First-principles data

| crystal | symmetry | case | functional | remark | result |
|---|---|---|---|---|---|
| Pt$_2$Ni | I4/mmm | (100)-oriented surface, 4.1 Å film | HSE06 | - | average DOS within approximately ±0.2 eV of the Fermi level 0.281 states/eV per atom; spin polarization around the Fermi energy -8.78 %; largest local spin magnetic moment μ$_{spin}$ 1.466 μ_B |
| V$_{12}$Ga$_3$Sn | Pmmm | v$_{Ga}$[0] (site 1 of 2), 32-atom cell, from the pure elements | SevenNet-0 (machine-learned potential) | - | defect formation energy 2.66 eV |
| B2 VRu | - | Mn$_{V}$, 25% Mn | HISS | - | spin polarization around the Fermi energy 63.80 %; net spin magnetic moment per cell 6.388 μ_B; largest local spin magnetic moment μ$_{spin}$ 4.197 μ_B |
| nickel disulfide | - | Ir$_{Ni}$ in a sheet, 1 in 8 | LDA | doubtful: it includes the strain energy of another functional's geometry | ΔE$_{sub}$ 1.26 eV |
| MgNi$_2$Cu$_3$ | R$\bar{3}$m | (0001)-oriented surface, 18.8 Å film | r2SCAN+rVV10 | doubtful | average DOS within approximately ±0.2 eV of the Fermi level 0.663 states/eV per atom |
| ordered MoS$_{0.6}$Se$_{1.4}$ | Cm | V$_{Mo}$[0] (site 5 of 5), 45-atom cell | LDA | doubtful | net spin magnetic moment per cell 0.000 μ_B |
| ordered Cd$_{0.5}$Hg$_{0.5}$S$_{0.75}$Te$_{0.25}$ | Pm | Hg$_{Te}$[0], 32-atom cell, from the pure elements | AM05 | doubtful: it includes the strain energy of another functional's geometry | defect formation energy 1.28 eV |
| ordered Ba$_{0.5}$Ca$_{0.5}$As | P$\bar{6}$m2 | (11$\bar{2}$0)-oriented surface, 9.5 Å film | LDA | doubtful: it includes the strain energy of another functional's geometry | specific surface energy 0.81 J/m^2 |
| Au5Cu | P-62m | neutral Au vacancy (next to 10 Au and 2 Cu), 36-atom cell, Cu-rich | r²SCAN | - | defect formation energy 0.50 eV |
| La$_3$Zn$_2$ | I4/mmm | - | PBEsol | - | volume per atom 26.8 Å^3/atom |
| ScPd$_5$Te | P4/mmm | I$_{Te}$, 1 in 4 | r²SCAN | - | average DOS within approximately ±0.4 eV of the Fermi level 0.391 states/eV per atom |
| SrHgPb | P63mc | (11-20) surface, 10.0 Å film | PBEsol | - | calculated energy gap 0.00 eV |
| Sn$_3$AsTe$_2$ | C2/m | - | GAM | doubtful: it includes the strain energy of another functional's geometry | heat of formation 0.06 eV atom⁻¹ |
| ordered WS$_{1.5}$Te$_{0.5}$ | - | Se$_{S}$ (site 2 of 3) in a sheet, 16.7% Se | HISS | doubtful: the k-mesh, or the interpolation on it, may be too coarse | E$_{vac}$ − E$_{CBM}$ 4.23 eV |
| Y2Sc4Sn3O2 | I4/mmm | (101) surface, 4.3 Å film | HSE06 | - | calculated energy gap 0.00 eV |
| ordered Si$_{1.5}$Ge$_{0.5}$C | Pmn2$_1$ | (100)-oriented surface, 7.8 Å film | LDA | - | E$_{vac}$ − E$_{CBM}$ 4.84 eV |
| ScCr$_2$Te$_4$ | C2/m | (001)-oriented surface, 12.2 Å film | r²SCAN | doubtful: it includes the strain energy of another functional's geometry | specific surface energy 0.84 J/m^2 |
| InGa$_2$As$_2$Sb | Cm | (010)-oriented surface, 6.3 Å film | optPBE-vdW | - | valence band maximum below the vacuum level 5.04 eV |
| Zr$_3$SnN | Cmcm | (100)-oriented surface, 6.9 Å film | vdW-DF2 | doubtful: it includes the strain energy of another functional's geometry | specific surface energy 1.49 J/m^2 |
| Y$_3$C | Immm | (010)-oriented surface, 5.0 Å film | HSE06 | - | calculated energy gap 0.00 eV |
| Sc$_2$AgAl$_2$ | P4/mbm | V$_{Ag}$[0], 30-atom cell | HSE06 | - | average DOS within approximately ±0.4 eV of the Fermi level 0.527 states/eV per atom |
| ordered CdS$_{0.2}$Se$_{0.4}$Te$_{0.4}$ | Cm | - | HSE06 | - | a-axis length 14.66 angstrom; lattice constant b 4.433 angstrom; unit-cell edge length c 10.85 angstrom; ρ$_{calc}$ 5.467 g/cm^3; average nearest-neighbor distance ⟨d$_{NN}$⟩ 2.656 angstrom; β (conventional cell) 119.7 ° |
| Ba$_4$Au$_3$Al | Pmm2 | Al$_{Au}$[0] (site 1 of 3), 32-atom cell | r²SCAN | - | average DOS within approximately ±0.4 eV of the Fermi level 0.781 states/eV per atom |
| ordered Mg$_{0.5}$Zn$_{0.5}$Hf$_{0.5}$Zr$_{0.5}$ | P4mm | - | r2SCAN+SOC | - | average DOS within approximately ±0.2 eV of the Fermi level 0.752 states/eV per atom; Fermi-surface average of v$_F$ 3.395 10⁵ m/s |